First-principles data

Compound, Space group, Case, Method, Remark, Result
Mg3Zn3S2Te4, Cm, -, r²SCAN+D3(BJ)+SOC, -, volume 27.0 Å³ per atom
orthorhombic MgAg2SiSe4, Pmn21, -, WC, doubtful: it includes the strain energy of another functional's geometry, formation energy -0.48 eV per atom
monoclinic ordered InGaTe1.5Se1.5, Cm, -, rMGGAC, -, theoretical band gap 1.31 eV
tetragonal Sr4SbTe2Cl, I4/mmm, +2.4% biaxial strain in the (100) plane, TM, -, "energy relative to the unstrained cell 9.503 meV/atom; mean in-plane stress, positive in tension 1.733 GPa"
rhombohedral ordered Cd0.6Zn0.4S0.2Te0.8, R3m, -, Stillinger-Weber (force field), -, volume 29.8 Å³ per atom
tetragonal LiCd2GaS4, I-42m, -1.5% biaxial strain in the (001) plane, DFT-r2SCAN, -, "energy relative to the unstrained cell 1.497 meV/atom; mean in-plane stress, positive in tension -0.718 GPa"
trigonal CaMgPd2Si2, P-3m1, -, MS2, -, formation energy -0.56 eV per atom
rhombohedral ordered Mg0.2Zn0.8S, R3m, -, r²SCAN+rVV10, -, electron effective mass 0.20 electron masses